Calculated properties

We ran ωB97M-V//ωB97X-D3(BJ) on the gas-phase dissociation SiHFI⁺ → SiHF + I⁺ (remark: not checked against measurements) and found that its reaction energy for dissociation at 0 K is 4.36 eV.
We ran ωB97M-V//ωB97X-D3(BJ) on the gas-phase dissociation allyl⁻ → C2H3 + CH2⁻ (parent molecule: allyl radical) (remark: not checked against measurements) and found that its reaction energy for dissociation at 0 K is 5.18 eV.
When the gas-phase dissociation HfEtCl⁻ → HfEt⁻ + Cl is calculated with ωB97M-V//ωB97X-D3(BJ) (remark: not checked against measurements), the reaction energy for dissociation at 0 K is 6.03 eV.
When the gas-phase dissociation MgCl(OSiMe3)⁻ → MgCl + OSiMe3⁻ is calculated with ωB97M-V//ωB97X-D3(BJ) (remark: not checked against measurements), the reaction energy for dissociation at 0 K is 2.83 eV.
When the gas-phase dissociation MoF5(NHtBu)⁺ → MoF5 + NHtBu⁺ (rearranged) is calculated with ωB97M-V//ωB97X-D3(BJ) (remark: not checked against measurements; the ion is at best metastable), the reaction energy for dissociation at 0 K is -2.56 eV.
We ran ωB97M-V//ωB97X-D3(BJ) on the gas-phase dissociation InBr3(C2H4)⁻ → InBr3⁻ + C2H4 (remark: not checked against measurements) and found that its reaction energy for dissociation at 0 K is 0.07 eV.
When the gas-phase dissociation SiH2(py)⁻ → SiH2⁻ + pyridine (py: pyridine) is calculated with ωB97M-V//ωB97X-D3(BJ) (remark: not checked against measurements), the reaction energy for dissociation at 0 K is 1.05 eV.
When the breakup of free Ge(OH)4⁺ into the OH⁺ fragment ion and its neutral partner Ge(OH)3 is calculated with ωB97M-V//ωB97X-D3(BJ) (remark: not checked against measurements), the reaction energy for dissociation at 0 K is 6.46 eV.